Computed values

monoclinic CuZrI₆ [C2, #5] by r2SCAN+U+rVV10 → antiferromagnetic ordering temperature 13 K, mean-field transition temperature T_MF 18 K, Curie–Weiss temperature -7.1 K, magnon bandwidth 12 meV, fastest spin-wave speed 6.1 km s⁻¹, velocity of the slowest spin waves 3.3 km s⁻¹